Simulation summary

Calculations on the (Cu_i–Ba_Hf) defect complex in monoclinic HfO2 (charge -1, atom: Cu with 4 O at 1.96 to 2.09 Å and 3 Hf at 2.50 to 2.80 Å, part of the defect) with HSE06 ΔSCF on r2SCAN geometries (remark: such values missed their lab check, which had only other elements) yield a core-level Cu 2p binding-energy shift (relative to Cu on Hf's site at charge -3) of 2.69 eV.